Calculated properties

ScV2O6 [Cm], start: r²SCAN+U by G₀W₀@r2SCAN+U -> G0W0 band gap starting from r2SCAN+U 1.39 eV, G0W0/r2SCAN+U lowest spin-allowed direct bandgap 1.46 eV, energy separation between spin-up and spin-down conduction band minima from single-shot GW on r2SCAN+U 0.06 eV, quasiparticle spin splitting of the VB edge in r²SCAN+U-based G_0W_0 2.92 eV